{"formula": "Ag2AlGaS4", "sg": "C2", "xc": "r²SCAN", "atomic volume [Å³/atom]": 21.3}
{"formula": "Ti4Co5Ag", "sg": "P4/mmm", "xc": "r²SCAN", "atomic volume [Å³/atom]": 13.0}